Calculated properties

| Formula | Symmetry | Case | Theory | Remark | Result |
|---|---|---|---|---|---|
| CaSbO3 | R-3 | +3% shear strain between [11-20] and [0001] | PBE0 | - | onset of strong absorption (10 per μm) 3.833 eV; reflectance at 589 nm 13.82 %; refractive index at 589 nm 2.183; extinction coefficient at 589 nm 0.000; refractive index at 193 nm 2.423; extinction coefficient at 193 nm 0.627 |
| Ca2GeO6Ti | #87 | - | evGW@r2SCAN | - | onset of strong absorption (10 per μm) 6.642 eV; reflectance at 589 nm 10.57 %; refractive index at 589 nm 1.964; extinction coefficient at 589 nm 0.000; refractive index at 193 nm 2.689; extinction coefficient at 193 nm 0.046 |
| NiO6Ta2 | #65 | - | PBE0 | not the ground state | onset of strong absorption (10 per μm) 5.137 eV; reflectance at 589 nm 13.47 %; refractive index at 589 nm 2.159; extinction coefficient at 589 nm 0.000; refractive index at 193 nm 2.834; extinction coefficient at 193 nm 0.620 |
| H4Si | #15 | - | r2SCAN0 | - | onset of strong absorption (10 per μm) 9.276 eV; extinction coefficient at 589 nm 0.000; extinction coefficient at 193 nm 0.000 |